Calculated properties

Crystal & Space group & Case & Theory & Remark & Result & observed \\
\hline
TiCo7 & P-6m2 & +1.5% biaxial strain in the (0001) plane, other dimensions held & GGA-PBEsol & doubtful & mean NN distance 2.461 Å; minimum first-shell distance around Co 2.429 Å; first-shell Co bond distance (max.) 2.622 Å & - \\
Sr2MnBr6 & R-3 & - & PBEsol+DMFT & - & maximum long-time d-shell magnetic moment in the paramagnetic phase 4.873 μ_B; maximum short-time (τ = 0) d-shell moment 4.885 μ_B & - \\
La2Sc4As2S & Cm & - & MACE-MPA-0 (machine-learned potential) & - & ΔEf -1.01 eV/atom & - \\
Nb5Ni2 & I4/mmm & on the lattice of Nb5Pd2 & r²SCAN & - & bulk modulus 138 GPa & - \\
NbAl3 & Pmm2 & - & HSE & doubtful: it includes the strain energy of another functional's geometry & ΔEf -0.31 eV/atom & NbAl3 (I4/mmm): formation enthalpy = -28.4 kcal/mol (298 K) \\
Nb3MoAl4 & Fmm2 & - & vdW-DF2 & - & N(E) within ~0.4 eV of EF 0.700 states/eV per atom & - \\
ordered YAuSi0.25Ge0.75 & Cm & +2.4% biaxial strain in the (010) plane & HISS & - & calculated energy gap 0.00 eV & - \\
Ti2Cr & I4/mmm & - & GGA-PBEsol & - & bulk modulus 146 GPa & - \\
ordered In0.625Ga0.375Te0.5Se0.5 & P3m1 & - & HSE06+D3 & doubtful: the cell may not be fully relaxed & calculated smallest valence-to-conduction band gap at the same k-point 0.694 eV & - \\
C2F6Se & P21/m & at 3 GPa & evGW0@r²SCAN & - & calculated energy gap 6.53 eV & - \\
ordered Ge0.5Sn0.5Te & P4/mmm & - & DFT-LDA & - & average volume per atom 27.9 Å3/atom & - \\
C20H17ClN2O4 & P1 & - & optB88-vdW & doubtful & directionally averaged hole effective mass (harmonic mean) 5.678 m_0 & - \\
YWO4 & I41/a & - & r²SCAN & - & average volume per atom 12.5 Å3/atom & - \\
LaVSe4 & I41/a & - & PET-OMAD-S (machine-learned potential) & - & bulk modulus 46 GPa & - \\
ordered Cd0.125Hg0.875Te & C2/m & at 1 GPa & GGA-PBEsol & - & first-shell Hg bond distance (max.) 3.022 Å; change in cell volume -1.621 % & - \\
Cu2HgGeSeTe3 & Cm & -2.4% biaxial strain in the (001) plane & GGA-PBEsol & - & average volume per atom 26.2 Å3/atom & - \\
CdSbTe2Cl & C2/m & - & r²SCAN & - & ΔEf -0.51 eV/atom & - \\
Cs2FeF5 & P4/mmm & - & PET-OMat-S (machine-learned potential) & - & average volume per atom 23.0 Å3/atom & - \\
As5P & - & free-standing 2D crystal, +0.75% biaxial strain in its plane & DFT-LDA & doubtful & ionization potential (IP) 4.33 eV & - \\
Cs2CuIrCl6 & Fm-3m & - & r²SCAN & - & electron band mass 0.40 m_0 & - \\
Cu4MnSi2S7 & C2 & - & MACE-MPA-0 (machine-learned potential) & - & bulk modulus 79 GPa & - \\
Ag3AlGa2S6 & P31c & - & r²SCAN & - & electron band mass 0.38 m_0 & - \\
YFeGe & P4/nmm & - & DFT-LDA & doubtful: it includes the strain energy of another functional's geometry & ΔEf -0.66 eV/atom & - \\
Sn3GeSi2 & C222 & - & SCAN & - & average volume per atom 27.7 Å3/atom & - \\
μ-Nb6Fe7 & R-3m & - & r²SCAN & - & average volume per atom 14.5 Å3/atom & - \\
AuSnBi & Cm & - & GGA-PBEsol & - & ΔEf -0.08 eV/atom & - \\
ordered AgAl0.5Ga0.5S2 & I-42m & - & GW (G0W0@r²SCAN) & - & calculated energy gap 2.38 eV & - \\
Sc5Fe4Pd & P4/mmm & - & MACE-MPA-0 (machine-learned potential) & doubtful: it relaxed to a cell whose proportions differ from the given one's by over 8% & elastic stiffness coefficient c44 37.05 GPa; ν_VRH 0.334; polycrystalline P-wave velocity 5.328 km s⁻¹; polycrystalline shear wave velocity 2.660 km s⁻¹; Debye temperature from elastic wave velocities 352.5 K & - \\
Sc2Te3 & Fddd & +1.2% shear strain between [100] and [001] & GGA-PBEsol & - & ΔE vs. the undeformed cell 0.387 meV per atom; shear stress component 0.367 GPa & - \\
Ni3AgSn2Sb & Cm & -3% biaxial strain in the (100) plane & HSE & - & average volume per atom 16.9 Å3/atom & - \\
Cu2ZnGeTe4 & I-4 & - & vdW-DF & - & average volume per atom 30.8 Å3/atom & - \\
Cu4AgAl5 & P4/mmm & - & GGA-PBEsol & - & N(E) within ~0.2 eV of EF 0.330 states/eV per atom & - \\